{"formula": "NTe", "sg": "Cmcm, No. 63", "case": "P21/c starting geometry", "xc": "SCAN+rVV10", "calculated band gap [eV]": 0.00}
{"formula": "strontium hexafluoroplumbate", "sg": "R-3, No. 148", "case": "at the lattice parameters of SrSnF6", "xc": "r²SCANh", "calculated band gap [eV]": 5.58}